First-principles data

- Ti3PtO (I4/mcm): r2SCAN DOS at the Fermi level (SOC included) 0.76 per eV per atom, SOC-corrected cohesive energy 6.02 eV per atom
- VFe14Ge (Cmmm): r2SCAN Fermi-level DOS projected onto V 3d orbitals (per eV per V atom) 0.48, Fermi-level DOS projected onto Fe 3d orbitals (per eV per Fe atom) 0.50, Fermi-level DOS projected onto Ge 4s orbitals (per eV per Ge atom) 0.040, Fermi-level DOS projected onto Ge 4p orbitals (per eV per Ge atom) 0.19
- Y4RuAl (C2/c): r2SCAN average Bader volume per Y atom 21.8 Å³, average Bader volume per Ru atom 31.9 Å³, average Bader volume per Al atom 42.9 Å³
- Ba2Bi2O5 (P21/c): r2SCAN Bi quadrupolar coupling constant CQ (absolute value) 654 MHz, frequency of the uppermost Bi NQR line 106 MHz